Calculated properties

With MACE-MPA-0 (machine-learned potential), we obtain for PdCo2NiGe4 (Pm) (remark: without LO-TO splitting) a highest optical phonon frequency at Γ of 254 cm⁻¹.

With BLYP, we obtain for monoclinic Au6InSn2 (C2/m, monoclinic) (shear strain of +1.5% between the [100] and [010] directions) a N(E) within ~0.2 eV of E_F of 0.334 states/eV per atom.

Calculations on an ultrathin sheet of S3Sb2 with TPSS yield a conduction band minimum below the vacuum level of 4.07 eV.

With r2SCAN, we obtain for trigonal Mo3NbSe7Te (P3m1, trigonal) a N(E) within ~0.4 eV of E_F of 0.248 states/eV per atom.

Calculations on CrV2CN2 (Fmmm) with r2SCAN yield a magnetic moment of 0.00 μB/atom.

Calculations on orthorhombic Au2V (Immm, orthorhombic) with PBEsol+DMFT (remark: not the ground state) yield a maximum long-time d-shell magnetic moment in the paramagnetic phase of 2.254 μ_B and a maximum instantaneous local moment of a d shell of 2.756 μ_B.

Calculations on perovskite-type CMn4 with PBEsol (remark: doubtful) yield a polycrystalline longitudinal elastic wave velocity v_l of 7.729 km s⁻¹, a S-wave velocity of the polycrystalline material of 4.691 km s⁻¹ and a θ_D from the mean sound velocity of 709.3 K.

With PBEsol, we obtain for cubic AlMnRuZr (F-43m, cubic) (ε_[001] = +0.8%, uniaxial) a cell volume per atom of 14.8 Å^3/atom.

Calculations on orthorhombic BiLa4SSe2 (Fmmm, orthorhombic) with WC yield a N(E) within ~0.4 eV of E_F of 0.596 states/eV per atom.

With PBEsol, we obtain for hexagonal Na2NbS4V (P-6m2, hexagonal) a directionally averaged hole effective mass (harmonic mean) of 0.874 m_0, a Hill shear modulus of 53.42 GPa, a modulus of elasticity (Hill average) of 131.7 GPa, an elastic constant C11 of 170.2 GPa and an elastic constant C12 of 50.11 GPa.

Calculations on monoclinic Ga3In3P2Sb4 (Cm, monoclinic) (biaxially strained by -3% in the (001) plane) with r2SCAN yield a cell volume per atom of 27.5 Å^3/atom.

With HSE06, we obtain for La2Co4MgZn (Amm2) a magnetic moment of 0.82 μB/atom.